Simulation summary

formula & symmetry & functional & screened Coulomb repulsion μ \\
\hline
scandium telluride Sc4Te3 & No. 65 & a calculation of the electrons' pair interaction (RPA screening on LDA's bands) & 0.51 \\
Ni3Cu7 intermetallic & No. 12 & a calculation of the electrons' pair interaction (RPA screening on LDA's bands) & 0.26 \\
V3Cr3Ge2 & R32 & a calculation of the electrons' pair interaction (RPA screening on LDA's bands) & 0.22 \\